Calculated properties

Pt2Ag3Au4 in C2/m, no. 12 was studied in DFT-r2SCAN, where its interband contribution to ε_2 at 3 eV equals 9.6 and its interband contribution to ε_2 at 5 eV equals 5.1. Within DFT-r2SCAN, SrNiAl9 in P6_3/mmc, no. 194 is found to have a ħω_p (intraband, unscreened) of 4.58 eV, a lowest of the three principal unscreened plasma energies of 4.40 eV, a lowest volume plasmon energy E_p of 14.87 eV, a localised surface plasmon Q factor (−ε_1/ε_2) for 633 nm light of 0.29, an opaque-surface solar absorptance α_sol of 30 % and a daylight transmission at 10 nm thickness of 11 %. Within DFT-r2SCAN, Pd2AlSn4 in R-3m, no. 166 is found to have a compression modulus of 85 GPa. Within DFT-r2SCAN, Sc2FePt in P4/mmm, no. 123 is found to have an unsigned on-site spin magnetic moment (Sc, w/ SOC) of 0.30 μB, an unsigned on-site spin magnetic moment (Fe, w/ SOC) of 2.49 μB and a net spin moment μ_S from a spin-orbit calculation of 1.36 μB per formula unit. Ca5Sb2As2 in Cmce, no. 64 was studied in r2SCAN+rVV10 shifted to the HSE06 gap, where its refractive index in the long-wavelength limit equals 3.11, its electronic dielectric constant equals 9.70, its index of refraction at 589 nm equals 3.66, its optical anisotropy Δn in the long-wavelength limit equals 0.193, its Δn(589 nm) equals 0.213 and its photon energy hν at the 1 per micron onset of direct absorption equals 1.21 eV. Ba8Ag2Si in Cm was studied in DFT-r2SCAN, where its closest Ba–Si contact distance equals 3.34 Å and its closest Ba–Ag contact distance equals 3.35 Å. Within r2SCAN+rVV10, Ba6GaI5 in C2/m is found to have a PDOS(E_F) of barium 5d orbitals per eV per atom of Ba of 0.68, a PDOS(E_F) of gallium 4s orbitals per eV per atom of Ga of 0.001, a PDOS(E_F) of gallium 4p orbitals per eV per atom of Ga of 0.32 and a PDOS(E_F) of iodine 5p orbitals per eV per atom of I of 0.035. Ba3RuO7 in P4/mbm, no. 127 was studied in DFT-HSE06, where its calculated bandgap equals 0.38 eV. Within r2SCAN+U, CuMoF6 in I4/mmm, no. 139 is found to have an effective mass of electrons of 1.50 m₀. Within r2SCAN+U, Ca5Co2Nb4O18 in Pc is found to have a heat of formation of -2.90 eV per atom. Sr3EuN2I2 in P3m1 was studied in r2SCAN+rVV10, where its magnetization equals 0.39 T. Ba6Ga2NF in Fm-3m was studied in r2SCAN+rVV10, where its heat of formation equals -1.00 eV per atom. PdSiF6 in R-3, no. 148 was studied in DFT-r2SCAN, where its Si-site V_zz equals -0.092 ×10²¹ V/m², its Si quadrupolar asymmetry parameter η_Q equals 0.00, its F-site V_zz equals 14.4 ×10²¹ V/m² and its F quadrupolar asymmetry parameter η_Q equals 0.32. C14H13ClN2PdS in P-1 was studied in r2SCAN+rVV10, where its C 2p orbital occupancy per atom equals 2.9, its band center ε_2p − E_VBM of occupied C states equals -4.88 eV, its S 3p orbital occupancy per atom equals 3.8, its band center ε_3p − E_VBM of occupied S states equals -3.64 eV, its Cl 3p orbital occupancy per atom equals 5.6 and its band center ε_3p − E_VBM of occupied Cl states equals -1.83 eV. WFe4Rh in F-43m was studied in DFT-r2SCAN, where its plasma energy equals 3.20 eV, its rms band velocity at the Fermi level equals 2.90 ×10⁵ m/s, its interconnect figure of merit ρλ equals 15.0 ×10⁻¹⁶ Ω m² and its spin polarization P of the electric current equals 10 %. Within DFT-r2SCAN, BaYIn2 in P4/mmm, no. 123 is found to have an interband contribution to ε_2 at 3 eV of 9.0 and an interband contribution to ε_2 at 5 eV of 5.1.